First-principles data

C24H28Ni2 [No. 2] by r2SCAN+rVV10 -> shortest C–H distance 1.08 Å, distance between nearest carbon atoms 1.42 Å, shortest Ni–C distance 1.99 Å
CeSr2Cs3Se6 [No. 12] by HSE06 hybrid DFT -> calculated energy band gap 0.00 eV
C16H14CdN2O6 [No. 15] by r2SCAN+rVV10 -> ⟨V_Bader⟩(N) 13.1 Å³, ⟨V_Bader⟩(H) 4.6 Å³, ⟨V_Bader⟩(Cd) 15.2 Å³, ⟨V_Bader⟩(C) 9.8 Å³, ⟨V_Bader⟩(O) 16.6 Å³
Hf2Sr3O7 [No. 68] by r2SCAN shifted to the HSE06 gap -> long-wavelength refractive index 1.93, clamped-ion dielectric permittivity ε(∞) 3.71, RI at 589 nm 1.96, Δn (long-wavelength limit) 0.027, birefringence (λ = 589 nm) 0.028, Abbe coefficient 42
PdAgAs2O7 [No. 5] by r2SCAN meta-GGA -> calculated energy band gap 0.47 eV
CaKI3 [No. 63] by r2SCAN+rVV10 -> electron effective mass 0.68 m₀
Al8La3Ca [No. 156] by r2SCAN meta-GGA -> real part of the dielectric constant at a wavelength of 633 nm -4.3, imaginary part of the dielectric function at 633 nm 28
GaZn2CoCa [No. 123] by r2SCAN meta-GGA -> interband part of Im ε(ω) at a photon energy of 3 eV 18, interband part of Im ε(ω) at a photon energy of 5 eV 6.6